Simulation summary

Q: What does r²SCAN ΔSCF on r²SCAN+rVV10 geometries give for a surface Mo atom (bonded to O and 10 Mo, and to F of the adsorbate; 1.1 Å below the adsorbate-free surface's top heavy atom; one of 2 alike) beside adsorbed atomic F on O-covered Mo(110) (0.50 ML, threefold sites, 2×1) (adsorbate coverage of 0.89 per nm²) (remark: its lab check passed, but had no case like this)?
A: The Mo 3d5/2 core-electron binding energy (CEBE) from EF on a scale anchored to one measured line is 228.14 eV, the ΔBE(Mo 3d5/2) vs. the substrate peak is 0.24 eV, the Mo 3d5/2 initial-state shift vs. the substrate line is 0.39 eV and the final-state component of the Mo 3d5/2 CLS (referenced to the substrate line) is -0.15 eV.